{"compound": "CsCoCl3", "space_group": "P63/mmc", "system": "no spin", "method": "PBE", "D(E) averaged from about 0.2 eV below to about 0.2 eV above EF [states/eV per atom]": 1.242, "energy difference ΔE relative to the calculation started from ferromagnetic (FM) order [meV per Co atom]": 687.3}